PbPtSe₃ (No. 62) by r2SCAN+rVV10 → elastic shear modulus 24 GPa, modulus of elasticity 61 GPa
MgHf₃B₈ (No. 191) by r²SCAN → line resistivity at 8 nm linewidth and 300 K (square cross-section, r2SCAN) 32.5 μΩ cm
RbK4Ba (P-3m1) by revTPSS → formation energy 0.04 eV/atom
RbBiO₃ (No. 227) by r²SCAN → calculated band gap 0.16 eV
Mg₆SnO₃ (No. 164) by r²SCAN → formation energy -1.65 eV/atom
Mg₃Te₂I₂ (No. 164) by an independent-particle absorption spectrum (r2SCAN+rVV10, shifted to HSE06's gap) → calculated absorption onset offset E_onset − Eg 0.89 eV, optical anisotropy Δn (589 nm) 0.056, n(589 nm) 2.59
(ClF4)(BF4) (Amm2) by BSE on r2SCAN → chlorine K-edge XANES linear dichroic signal 1.97 Mb, BSE core-exciton binding energy of the first Cl K-edge peak 6.2 eV
Hf₂Nb₉Tc (No. 25) by r²SCAN → electron-phonon resistivity at 300 K 48.7 μΩ cm